When ordered Cd0.75Zn0.25Te [P-43m] is calculated with derived from G₀W₀@HSE06, the band gap increase from HSE06 to G0W0 is 0.38 eV.